Computed values

* Sc₅Au₄In (P4/mmm): r2SCAN near-Fermi-level density of states (DOS, window half-width ≈ 0.4 eV) 0.729 states/eV per atom
* Th₂Ge, thin film exposing the (101) face, t ≈ 12 Å, outermost Ge atoms replaced with Zn: PBEsol near-Fermi-level density of states (DOS, window half-width ≈ 0.2 eV) 1.192 states/eV per atom
* Rb₂ScInCl₆ (R3̄), neutral H interstitial, supercell size: 30 atoms, reference: pure elements: HSE06 defect formation enthalpy ΔHf 1.69 eV
* PtAu₈Ag₆ (R3̄): PBEsol min. optical phonon freq. at Γ (imag. as negative) 18.52 cm⁻¹
* MnSbTe (P3m1), isolated sheet, 2 layers thick: rVV10 energy of cleavage 0.77 J/m²
* Zn₃Ta₂O₈ (C2/c), Bi on the Zn site (site 1 of 2), 1 in every 6 substituted: AM05 (remark: doubtful: it includes the strain energy of another functional's geometry) energy of substitution 2.92 eV
* Hf₂InN (P6₃/mmc), Nb on the Hf site, 1 in every 16 substituted: vdW-DF2 (remark: doubtful: it includes the strain energy of another functional's geometry) energy of substitution 0.82 eV
* Y5IrZn4 (P4/mmm): r²SCAN+SOC (remark: doubtful: it includes the strain energy of another functional's geometry) E_f -0.51 eV per atom
* Ta4NbFe (C2/m): PBEsol near-Fermi-level density of states (DOS, window half-width ≈ 0.4 eV) 0.826 states/eV per atom, spin polarisation near the Fermi level 0.59 %, VRH shear modulus G 77.00 GPa, isotropic Young's modulus in the Voigt–Reuss–Hill (VRH) scheme 206.4 GPa, highest Gamma-point phonon wavenumber of the calculated cell 242.8 cm⁻¹, max. atomic spin moment ms 0.336 Bohr magnetons
* Ti₃Ni (Cmcm), (001) face, 6.1 Å thick: vdW-DF2 near-Fermi-level density of states (DOS, window half-width ≈ 0.2 eV) 1.736 states/eV per atom
* Mg₄Au₅Al (P4/mmm): HSE06 near-Fermi-level density of states (DOS, window half-width ≈ 0.2 eV) 0.217 states/eV per atom
* Rb₂PdSSe (Cmc2₁), (100) face, 3.7 Å thick: HISS (remark: doubtful: it includes the strain energy of another functional's geometry) γ_surf 0.46 J/m²